DFT results

crystal & case & functional & remark & result \\
\hline
the reaction Co(CH2CCH2)(CO)3* → Co(CH2CCH2)(CO)2* + CO* on Co(0001) & - & RPBE//rev-vdW-DF2 & this method puts whole depositions too far uphill & ΔE_rxn (species adsorbed separately) -0.45 eV \\
CH3CH2CH* → CH3CH2C* + H* on Rh(111) & - & RPBE//rev-vdW-DF2 & not checked against measurements & ΔE_rxn (species adsorbed separately) -0.69 eV \\
HCOOH* dissociation to COOH* + H* on F/Ir(111) with 11.6 F atoms/nm² & in-plane cell area 1.03 nm² & RPBE//rev-vdW-DF2 & not checked against measurements & ΔE_rxn (species adsorbed separately) -0.02 eV \\
the reaction CH2CHC* → CH2* + CHC* on Co/Si-terminated CoSi(100) precovered with 15.4 Si per nm² & 1.17 nm² cell & optB88-vdW//rev-vdW-DF2 & not checked against measurements; the surface itself rearranges & ΔE_rxn (species adsorbed separately) -0.15 eV \\
a-Si3N4 with 4.3 NH2/nm² and 4.3 NH/nm² & etch step (*N)2(*NH)SiF + HF(g) → (*N)2SiF2 + *NH2 (HF breaking the Si-N back bond (to *NH)), cleavage of the 1.70 Å bond of the Si initially coordinated by F at 1.61 Å and N at 1.70, 1.78 and 1.82 Å, cell area 1.16 nm² & RPBE//r²SCAN+rVV10 & not checked against measurements; one patch of a glass that a learned potential made; one site of one small amorphous model; other bonds change too; the surface is metastable, as it has a lower form & ΔE_rxn (separated reactants → product, best site found) 1.63 eV \\
O transfer from adsorbed cyclo[CH(O)CH2CH2CHCHCH] to the Mo(110) surface to form adsorbed chd & chd: 1,3-cyclohexadiene & optB88-vdW//rev-vdW-DF2 & not checked against measurements & ΔE_rxn (species adsorbed separately) -1.32 eV \\
clean Ru(0001) & reaction HfCpCl3 → Hf(C5H5)Cl2* + Cl* (HfCpCl3 = trichloro(cyclopentadienyl)hafnium) at a full inhibitor layer of acetylacetone (enol) (bound by Hacac → C5H7O2* + ½ H2; 2.5 per nm²), A = 1.57 nm² per cell & optB88-vdW//r²SCAN+rVV10 & not checked against measurements; the inhibitors move aside, over an unknown barrier & reaction energy to the adsorbed products, relative to the separated reactants -0.38 eV \\
methyl-terminated amorphous SiO2 with residual OH (2.8 Si-CH3 and 1.4 OH per nm²), a model of SiOCH & reaction O-H* + Ru(acac)3 → O-Ru(acac)2* + Hacac (Ru(acac)3 = tris(acetylacetonato)ruthenium) at a full inhibitor layer of (dimethylamino)trimethylsilane (bound by SiMe3(NMe2) + H* → SiC3H9* + C2H7N; 0.7 per nm²), A = 1.45 nm² per cell & optB88-vdW//r²SCAN+rVV10 & not checked against measurements; one patch of a glass that a learned potential made; the slab may have a lower form & reaction energy to the adsorbed products, relative to the separated reactants 0.09 eV \\